We ran PBEsol + a Boltzmann size-effect model on ScCo2Si2 (I4/mmm) (averaged over orientations, single crystal with fully diffuse surfaces) (remark: not checked against measurements; its bulk resistivity comes from a calculation that missed its lab check) and found that its square-wire resistivity at 295 K (5 nm wide) is 49.0 μΩ cm, its square-wire resistivity at 295 K (10 nm wide) is 33.6 μΩ cm, its square-wire resistivity at 295 K (20 nm wide) is 25.7 μΩ cm and its square-wire resistivity at 295 K (50 nm wide) is 21.1 μΩ cm.